At the PET-OMat-S (machine-learned potential) level, CdAg2S2 in P-3m1 shows an elastic modulus C11 of 69.03 GPa, an elastic modulus C12 of 73.50 GPa, an elastic modulus C13 of 53.04 GPa, an elastic modulus C33 of 88.49 GPa and an elastic modulus C44 of 21.13 GPa.
According to PET-OMAD-S (machine-learned potential), CsCl-type LaCd in Pm-3m (at 2 GPa) has an elastic modulus C11 of 43.60 GPa, an elastic modulus C12 of 59.18 GPa and an elastic modulus C44 of 28.36 GPa.
At the DFT-PBEsol level, C2Ca-I in I4/mmm shows an elastic modulus C11 of 104.3 GPa, an elastic modulus C12 of 31.92 GPa, an elastic modulus C13 of 16.98 GPa, an elastic modulus C33 of 250.0 GPa and an elastic modulus C44 of -2.12 GPa.
According to PET-OMat-S (machine-learned potential), Au2B2La in I4/mmm (remark: doubtful: the cell is unstable against strain in DFT) has an elastic modulus C11 of -158.8 GPa, an elastic modulus C12 of 432.5 GPa, an elastic modulus C13 of 102.7 GPa, an elastic modulus C33 of 194.7 GPa and an elastic modulus C44 of 46.75 GPa.
According to DFT-r2SCAN, W in P6/mmm (remark: doubtful: the cell is unstable against strain in DFT) has an elastic modulus C11 of 321.1 GPa, an elastic modulus C12 of 400.7 GPa, an elastic modulus C13 of 117.8 GPa, an elastic modulus C33 of 704.6 GPa and an elastic modulus C44 of -104.0 GPa.
At the DFT-PBEsol level, CaSb2Sn2 in P-3m1 (remark: doubtful: the cell is unstable against strain in DFT) shows an elastic modulus C11 of 49.21 GPa, an elastic modulus C12 of 72.43 GPa, an elastic modulus C13 of 15.04 GPa, an elastic modulus C33 of 64.84 GPa and an elastic modulus C44 of 11.95 GPa.
At the PET-OMAD-S (machine-learned potential) level, PbS2Zn in P-4m2 (remark: doubtful: the cell is unstable against strain in DFT) shows an elastic modulus C11 of 64.63 GPa, an elastic modulus C12 of 30.12 GPa, an elastic modulus C13 of 49.50 GPa, an elastic modulus C33 of 85.46 GPa and an elastic modulus C44 of -41.60 GPa.
At the SevenNet-0 (machine-learned potential) level, AuNi2Si in Fm-3m (remark: doubtful: the cell is unstable against strain in DFT) shows an elastic modulus C11 of 145.6 GPa, an elastic modulus C12 of 193.6 GPa and an elastic modulus C44 of -62.74 GPa.
According to DFT-PBEsol, TaTiC in P3m1 (remark: doubtful: the cell is unstable against strain in DFT) has an elastic modulus C11 of 424.5 GPa, an elastic modulus C12 of 104.3 GPa, an elastic modulus C13 of 92.13 GPa, an elastic modulus C33 of 392.6 GPa and an elastic modulus C44 of -64.27 GPa.
At the DFT-PBEsol level, AlBN2 in R-3m (remark: doubtful: the cell is unstable against strain in DFT) shows an elastic modulus C11 of 546.8 GPa, an elastic modulus C12 of 330.8 GPa, an elastic modulus C13 of 54.16 GPa, an elastic modulus C33 of 848.7 GPa and an elastic modulus C44 of 111.8 GPa.
At the MACE-MPA-0 (machine-learned potential) level, HfAu2Sn in Fm-3m (remark: doubtful: the cell is unstable against strain in DFT) shows an elastic modulus C11 of 98.28 GPa, an elastic modulus C12 of 120.0 GPa and an elastic modulus C44 of 13.80 GPa.
According to PET-OMat-S (machine-learned potential), δ-H2Ti (remark: doubtful: the cell is unstable against strain in DFT) has an elastic modulus C11 of 107.5 GPa, an elastic modulus C12 of 117.1 GPa and an elastic modulus C44 of 6.04 GPa.
At the SevenNet-l3i5 (machine-learned potential) level, AlGa2Zr in Fm-3m (remark: doubtful: the cell is unstable against strain in DFT) shows an elastic modulus C11 of 23.61 GPa, an elastic modulus C12 of 95.44 GPa and an elastic modulus C44 of -31.22 GPa.
According to PET-OMAD-S (machine-learned potential), NbAu7 in Im-3m has an elastic modulus C11 of 164.2 GPa, an elastic modulus C12 of 173.1 GPa, an elastic modulus C44 of 48.69 GPa and an ω_max(Γ) of the simulation cell of 165.8 1/cm.
At the PET-OMAD-S (machine-learned potential) level, AuCaP in F-43m (remark: doubtful: the cell is unstable against strain in DFT) shows an elastic modulus C11 of 94.45 GPa, an elastic modulus C12 of 65.66 GPa and an elastic modulus C44 of -24.34 GPa.
According to DFT-PBEsol, rutile O2Pb has an elastic modulus C11 of 125.1 GPa, an elastic modulus C12 of 125.9 GPa, an elastic modulus C13 of 116.3 GPa, an elastic modulus C33 of 262.3 GPa and an elastic modulus C44 of 43.97 GPa.
At the MACE-MPA-0 (machine-learned potential) level, C2HfSi in R3m (remark: doubtful: the cell is unstable against strain in DFT) shows an elastic modulus C11 of 175.7 GPa, an elastic modulus C12 of 139.4 GPa, an elastic modulus C13 of 104.5 GPa, an elastic modulus C33 of 287.9 GPa and an elastic modulus C44 of -9.81 GPa.
According to SevenNet-l3i5 (machine-learned potential), ZrVGe2 in P4/mmm has an elastic modulus C11 of 148.8 GPa, an elastic modulus C12 of 148.9 GPa, an elastic modulus C13 of 39.73 GPa, an elastic modulus C33 of 255.6 GPa and an elastic modulus C44 of -5.24 GPa.
According to PET-OMat-S (machine-learned potential), NiAg2Al in F-43m has an elastic modulus C11 of 115.3 GPa, an elastic modulus C12 of 118.8 GPa and an elastic modulus C44 of 34.32 GPa.
According to SevenNet-0 (machine-learned potential), MoNi in Pm-3m (remark: doubtful: the cell is unstable against strain in DFT) has an elastic modulus C11 of 119.0 GPa, an elastic modulus C12 of 211.7 GPa and an elastic modulus C44 of 48.56 GPa.
At the PET-OMAD-S (machine-learned potential) level, Cu2PtTi in Fm-3m (remark: doubtful: the cell is unstable against strain in DFT) shows an elastic modulus C11 of 168.6 GPa, an elastic modulus C12 of 193.0 GPa and an elastic modulus C44 of 114.8 GPa.
At the DFT-r2SCAN level, CaCAs2 in R-3m shows an elastic modulus C11 of 32.19 GPa, an elastic modulus C12 of 22.64 GPa, an elastic modulus C13 of 25.85 GPa, an elastic modulus C33 of 71.88 GPa and an elastic modulus C44 of -2.45 GPa.
At the DFT-PBEsol level, As2BIn2Sb in I-4m2 (remark: doubtful: the cell is unstable against strain in DFT) shows an elastic modulus C11 of 58.16 GPa, an elastic modulus C12 of 74.80 GPa, an elastic modulus C13 of 50.90 GPa, an elastic modulus C33 of 96.64 GPa and an elastic modulus C44 of 26.60 GPa.
According to PET-OMAD-S (machine-learned potential), AlTa2Ti in P4/mmm has an elastic modulus C11 of 142.5 GPa, an elastic modulus C12 of 164.9 GPa, an elastic modulus C13 of 117.5 GPa, an elastic modulus C33 of 218.8 GPa and an elastic modulus C44 of 61.41 GPa.